Computed values

r2SCAN predicts that Mg2SiO4 (P-3m1) (at 600 K) has a frequency below which phonons contribute 50% of κ_L of 135 cm⁻¹ and a frequency below which phonons contribute 90% of κ_L of 428 cm⁻¹.

r2SCAN+U predicts that O3-type NaCrO2 (at 300 K) has a median speed of the phonons responsible for heat conduction along the easiest heat-flow direction of 3.2 km/s and a median lifetime of phonons carrying heat along the best-conducting direction of 5.7 ps.

r2SCAN gives BaMg2Ga2N4 (Cm) (at 600 K) a frequency below which phonons contribute 50% of κ_L of 59 cm⁻¹ and a frequency below which phonons contribute 90% of κ_L of 274 cm⁻¹.

r2SCAN+U gives CrAsO4 (Pnma) (at 600 K) a cubic anharmonic force as a percentage of the harmonic force at classical thermal displacements of 21, a four-phonon percentage of the total scattering rate of heat-carrying phonons of 6 and a percentage contribution of tunneling to thermal conductivity of 7.